Calculated properties

Within HSE06, InAu3Ba (space group I4mm) (remark: without LO-TO splitting) is found to have a highest Γ-point phonon frequency of 149 cm-1.
CoAgCuBr4 (space group I-4) (+1.5% uniaxial strain along [110]) was studied in HSE06, where its softest optical mode frequency at q = 0 (negative if unstable) equals 36.27 cm-1.